Calculated properties

tetragonal SrZnRhSn2 (P4/nmm) by MACE-MPA-0 (machine-learned potential) → c44 18.97 GPa, Poisson's ratio from the Hill-averaged bulk and shear moduli 0.363, polycrystalline longitudinal sound velocity 3.417 km s⁻¹, vt (polycrystal) 1.586 km s⁻¹, ΘD (elastic) 185.0 K
tetragonal BaIn2Po4 (I422) by DFT (PBEsol) → c44 15.49 GPa, ω_max(Γ) of the simulation cell 159.8 cm-1, Poisson's ratio from the Hill-averaged bulk and shear moduli 0.263, polycrystalline longitudinal sound velocity 2.344 km s⁻¹, vt (polycrystal) 1.329 km s⁻¹, ΘD (elastic) 130.7 K